DFT results

Pd2Au3Zn4 in No. 12 by r2SCAN -> absorption cross section per unit volume of a small sphere in water from 400 to 700 nm 29 μm²/μm³, absorption cross section per unit volume of a small sphere in water from 700 to 1350 nm 3.0 μm²/μm³
Mn6AlSi in No. 123 by r2SCAN -> absorption cross section per unit volume of a small sphere in water from 400 to 700 nm 14 μm²/μm³, absorption cross section per unit volume of a small sphere in water from 700 to 1350 nm 5.0 μm²/μm³
Sc3Hf5N8 in R-3m by r2SCAN -> absorption cross section per unit volume of a small sphere in water from 400 to 700 nm 57 μm²/μm³, absorption cross section per unit volume of a small sphere in water from 700 to 1350 nm 1.1 μm²/μm³
ScMgNi in No. 63 by r2SCAN -> absorption cross section per unit volume of a small sphere in water from 400 to 700 nm 20 μm²/μm³, absorption cross section per unit volume of a small sphere in water from 700 to 1350 nm 4.7 μm²/μm³
BaAlGe in No. 187 by r2SCAN -> absorption cross section per unit volume of a small sphere in water from 400 to 700 nm 12 μm²/μm³, absorption cross section per unit volume of a small sphere in water from 700 to 1350 nm 7.7 μm²/μm³
Ca3Zn3Ga in No. 12 by r2SCAN -> absorption cross section per unit volume of a small sphere in water from 400 to 700 nm 29 μm²/μm³, absorption cross section per unit volume of a small sphere in water from 700 to 1350 nm 5.3 μm²/μm³
YZrIn6 in No. 123 by r2SCAN -> absorption cross section per unit volume of a small sphere in water from 400 to 700 nm 13 μm²/μm³, absorption cross section per unit volume of a small sphere in water from 700 to 1350 nm 4.7 μm²/μm³
KAu3Sn3 in No. 59 by r2SCAN -> absorption cross section per unit volume of a small sphere in water from 400 to 700 nm 15 μm²/μm³, absorption cross section per unit volume of a small sphere in water from 700 to 1350 nm 4.0 μm²/μm³
Th2FeB10 in No. 55 by r2SCAN -> absorption cross section per unit volume of a small sphere in water from 400 to 700 nm 12 μm²/μm³, absorption cross section per unit volume of a small sphere in water from 700 to 1350 nm 8.7 μm²/μm³
YTaGa in No. 129 by r2SCAN -> absorption cross section per unit volume of a small sphere in water from 400 to 700 nm 17 μm²/μm³, absorption cross section per unit volume of a small sphere in water from 700 to 1350 nm 4.7 μm²/μm³
LaPdPtGa2 in No. 129 by r2SCAN -> absorption cross section per unit volume of a small sphere in water from 400 to 700 nm 25 μm²/μm³, absorption cross section per unit volume of a small sphere in water from 700 to 1350 nm 5.6 μm²/μm³
LaNi2B in P6222 by r2SCAN -> absorption cross section per unit volume of a small sphere in water from 400 to 700 nm 14 μm²/μm³, absorption cross section per unit volume of a small sphere in water from 700 to 1350 nm 4.0 μm²/μm³
Zr2Pt2Al in No. 127 by r2SCAN -> absorption cross section per unit volume of a small sphere in water from 400 to 700 nm 14 μm²/μm³, absorption cross section per unit volume of a small sphere in water from 700 to 1350 nm 4.5 μm²/μm³
PuOs2 in No. 227 by r2SCAN -> absorption cross section per unit volume of a small sphere in water from 400 to 700 nm 10 μm²/μm³, absorption cross section per unit volume of a small sphere in water from 700 to 1350 nm 2.6 μm²/μm³
SrPdAg2In in No. 44 by r2SCAN -> absorption cross section per unit volume of a small sphere in water from 400 to 700 nm 31 μm²/μm³, absorption cross section per unit volume of a small sphere in water from 700 to 1350 nm 3.9 μm²/μm³
Ti2Pd4Cu3 in No. 12 by r2SCAN -> absorption cross section per unit volume of a small sphere in water from 400 to 700 nm 10 μm²/μm³, absorption cross section per unit volume of a small sphere in water from 700 to 1350 nm 3.9 μm²/μm³
PtTe in No. 166 by r2SCAN+rVV10 -> absorption cross section per unit volume of a small sphere in water from 400 to 700 nm 18 μm²/μm³, absorption cross section per unit volume of a small sphere in water from 700 to 1350 nm 5.7 μm²/μm³
Ba2YIrO6 in No. 225 by r2SCAN -> absorption cross section per unit volume of a small sphere in water from 400 to 700 nm 9.4 μm²/μm³, absorption cross section per unit volume of a small sphere in water from 700 to 1350 nm 1.1 μm²/μm³
ScNbGe in No. 129 by r2SCAN -> absorption cross section per unit volume of a small sphere in water from 400 to 700 nm 12 μm²/μm³, absorption cross section per unit volume of a small sphere in water from 700 to 1350 nm 4.6 μm²/μm³
La8RhAg2 in No. 12 by r2SCAN -> absorption cross section per unit volume of a small sphere in water from 400 to 700 nm 18 μm²/μm³, absorption cross section per unit volume of a small sphere in water from 700 to 1350 nm 3.8 μm²/μm³
TiTa2Si in No. 63 by r2SCAN -> absorption cross section per unit volume of a small sphere in water from 400 to 700 nm 13 μm²/μm³, absorption cross section per unit volume of a small sphere in water from 700 to 1350 nm 4.3 μm²/μm³
Fe3Co3Ni2 in No. 71 by r2SCAN -> absorption cross section per unit volume of a small sphere in water from 400 to 700 nm 13 μm²/μm³, absorption cross section per unit volume of a small sphere in water from 700 to 1350 nm 5.0 μm²/μm³
Ca2Pt3ZnAl4 in No. 115 by r2SCAN -> absorption cross section per unit volume of a small sphere in water from 400 to 700 nm 27 μm²/μm³, absorption cross section per unit volume of a small sphere in water from 700 to 1350 nm 3.5 μm²/μm³
Ti3WCo2 in P4/mmm by r2SCAN -> absorption cross section per unit volume of a small sphere in water from 400 to 700 nm 10 μm²/μm³, absorption cross section per unit volume of a small sphere in water from 700 to 1350 nm 4.9 μm²/μm³
Ti2NbAl in No. 63 by r2SCAN -> absorption cross section per unit volume of a small sphere in water from 400 to 700 nm 12 μm²/μm³, absorption cross section per unit volume of a small sphere in water from 700 to 1350 nm 4.9 μm²/μm³
Mg4In3Ga2 in No. 12 by r2SCAN -> absorption cross section per unit volume of a small sphere in water from 400 to 700 nm 7.6 μm²/μm³, absorption cross section per unit volume of a small sphere in water from 700 to 1350 nm 2.7 μm²/μm³
UPH in P-6m2 by r2SCAN -> absorption cross section per unit volume of a small sphere in water from 400 to 700 nm 9.3 μm²/μm³, absorption cross section per unit volume of a small sphere in water from 700 to 1350 nm 3.0 μm²/μm³
CaCdSn in No. 189 by r2SCAN -> absorption cross section per unit volume of a small sphere in water from 400 to 700 nm 12 μm²/μm³, absorption cross section per unit volume of a small sphere in water from 700 to 1350 nm 1.6 μm²/μm³
V2FeCo in No. 123 by r2SCAN -> absorption cross section per unit volume of a small sphere in water from 400 to 700 nm 8.5 μm²/μm³, absorption cross section per unit volume of a small sphere in water from 700 to 1350 nm 4.2 μm²/μm³
ZrPd2Pt5 in No. 139 by r2SCAN -> absorption cross section per unit volume of a small sphere in water from 400 to 700 nm 13 μm²/μm³, absorption cross section per unit volume of a small sphere in water from 700 to 1350 nm 3.0 μm²/μm³
Mg3IrCu2In3 in No. 189 by r2SCAN -> absorption cross section per unit volume of a small sphere in water from 400 to 700 nm 14 μm²/μm³, absorption cross section per unit volume of a small sphere in water from 700 to 1350 nm 3.1 μm²/μm³
Sc6GeSb2Se3 in No. 12 by r2SCAN -> absorption cross section per unit volume of a small sphere in water from 400 to 700 nm 15 μm²/μm³, absorption cross section per unit volume of a small sphere in water from 700 to 1350 nm 7.6 μm²/μm³